First-principles data

Ti₂AlC in R-3m, no. 166 (-1.5% biaxial strain in the (11-20) plane, other dimensions held) was studied in DFT (r2SCAN), where its calculated band-gap energy equals 0.00 eV. In experiments on unstrained Ti2AlC (MAX phase), the band gap is 0 eV (metallic, no gap). Within PET-OMAD-S (machine-learned potential), TaZrMoP3 in R3 is found to have a stiffness matrix element C44 of 174.9 GPa, a Poisson's ratio (Hill) of 0.250, an aggregate compressional wave velocity VP of 6.337 km s⁻¹, a S-wave velocity of the polycrystalline material of 3.658 km s⁻¹ and a Debye temperature from elastic constants of 482.1 K. Within HSEsol, RaInO₆I in P312, no. 149 is found to have a calculated band-gap energy of 3.84 eV. Within DFT (r2SCAN), HgTl2PbCl4 in C2/m is found to have a unit-cell edge length a of 13.55 Å, a b-axis length of 4.372 Å, a cell parameter along the c axis of 9.004 Å, a mass density of 6.395 g/cm³, a nearest-neighbor distance averaged over all atoms of 3.008 Å and a β angle of the conventional unit cell of 111.0 degrees. Within DFT-PBEsol, TiNbRu2 in P4/mmm (+2.4% shear strain between [100] and [001]) (remark: without LO-TO splitting) is found to have a top zone-centre optical mode of 258 cm^-1. ordered Cs₀.₅Rb₁.₅TlAgTe₂ in Pm, no. 6 (on the lattice of CsRb3Tl2In2Te4) was studied in DFT (r2SCAN), where its lowest optical phonon frequency at Γ (imaginary shown as negative) equals 13.25 cm^-1. Within DFT-PBEsol, Na₂LiAs in P6₃/mmc, no. 194 is found to have a calculated minimum direct band gap of 0.453 eV. Within hybrid DFT (HSE06), BeZn4SSe4 in R3m is found to have an E_form of -0.88 eV/atom.